Computed values

With PBEsol, we obtain for the band of the Si-O stretch of OH bonded to Si (mixed with the bend of OH bonded to Si; motion of the slab's own bonds; 9 modes per cell) at the reacting site before the step O-H* + Si(nPr)(OMe)3 → O-Si(nPr)(OMe)2* + MeOH on low-cristobalite SiO2(101) (single-silanol coverage: 4.9 nm⁻²) (1.6 nm² cell) (remark: such values missed their lab check in r2SCAN+rVV10) an intensity-weighted mean harmonic frequency of 911 1/cm.